HSEsol run on Ti6NbMoC4 [No. 160], neutral carbon-site vacancy (next to 1 Mo, 1 Nb and 4 Ti), 24-atom supercell finished: density of electronic states g(E) within roughly 0.4 eV on either side of the Fermi level = 0.512 states/eV per atom
r2SCAN+D4 run on ordered HgSe0.5Te0.5 [No. 122], antimony on the tellurium site, 1/8 substitution (remark: doubtful: it includes the strain energy of another functional's geometry) finished: energy of substitution = 1.0 eV
SevenNet-0 (machine-learned potential) run on K2Ag2TiS4 [No. 21], neutral silver antisite on the titanium site, 36-atom supercell, elemental reference states finished: E_form = 5.8 eV
HSE06 hybrid DFT run on CsRbY2Se4 (11-20) [No. 187], 8.4 Å slab finished: theoretical energy band gap = 3.1 eV